DFT results

* HfZrO4 (Pc), Au on Hf's site, polar orthorhombic phase, Hf and Zr in alternate (001) planes, charge -2, spin 1/2, about C1 symmetry, nucleus: Au with 4 O at 2.09 to 2.24 Å, part of the defect and with the most spin: PBEsol on HSE06 geometries (remark: transition-metal guests' couplings missed their lab check; the orbital term is left out, and may be large) isotropic hyperfine parameter a for ¹⁹⁷Au -122 MHz, dipolar part T of the ¹⁹⁷Au hyperfine coupling (A∥ = a_iso + 2T) -22.8 MHz